compound, symmetry, case, theory, remark, result
monoclinic Rb2Se5, "C2/m, no. 12", -, WC, -, direction-averaged hole mass mh (harmonic mean) 0.470 m₀
tetragonal Cs3MnO4, "I-42m, no. 121", on the lattice of Cs3ReO4, PBEsol+U, doubtful, direction-averaged hole mass mh (harmonic mean) 4.667 m₀
orthorhombic O2Sr, "Pnma, no. 62", +1.5% biaxial strain in the (010) plane, HLE17, -, direction-averaged hole mass mh (harmonic mean) 2.027 m₀
orthorhombic Sc2Se2Te, "Immm, no. 71", -1% biaxial strain in the (001) plane, r²SCAN, -, direction-averaged hole mass mh (harmonic mean) 0.247 m₀; total energy per atom referenced to zero strain 2.149 meV per atom; mean biaxial stress (tension positive) -1.288 GPa
monoclinic ordered Hf0.25Zr0.75Se3, "Cm, no. 8", +3% uniaxial strain along [010], r²SCAN, -, direction-averaged hole mass mh (harmonic mean) 0.674 m₀
monoclinic Ca4SeSr2Te5, "C2/m, no. 12", -, r²SCAN, -, direction-averaged hole mass mh (harmonic mean) 0.378 m₀
tetragonal O3PbSn, "P4/mbm, no. 127", -, GGA-PBEsol, -, direction-averaged hole mass mh (harmonic mean) 1.058 m₀
CCl3F, Pnma, -, HSE06+D3(BJ), doubtful, direction-averaged hole mass mh (harmonic mean) 4.385 m₀